DFT results

gas-phase reaction Te(NEtMe)2 + NH3 → Te(NH2)(NEtMe) + HNEtMe by CCSD(T)//PBE0-D3(BJ) (remark: not checked against measurements; the barrier from the reactants' complex may be much higher) => single-step enthalpy of the transition state relative to separated reactants at 298 K 75.3 kJ mol⁻¹
the gas-phase reaction MoH2Cp2 + cyclo[OSiH2OSiH2] → MoH(OSiH2OSiH3)Cp2, second reactant: a molecular model of a siloxane ring of two Si; surface modeled: silica by PW6B95-D3(BJ)//ωB97X-D3(BJ) (remark: not checked against measurements) => ΔH‡(298 K) relative to separated reactants on the singlet surface 136.0 kJ mol⁻¹
gas-phase reaction NiI2 + NH3 → NiI(NH2) + HI by CCSD(T)//PBE0-D3(BJ) (remark: not checked against measurements; the saddle lies below the separated products; the program warned about an electronic state; the barrier from the reactants' complex may be much higher) => single-step enthalpy of the transition state relative to separated reactants at 298 K 62.5 kJ mol⁻¹
the gas-phase ligand exchange RuCl4 + SiH3N(CH3)2 → Ru(N(CH3)2)Cl3 + SiH3Cl by r²SCAN-D4//ωB97X-D3(BJ) (ωB97X-V for some structures) (remark: not checked against measurements; a ground state's spin is unsure) => ΔH‡(298 K) relative to separated reactants on the singlet surface -35.6 kJ mol⁻¹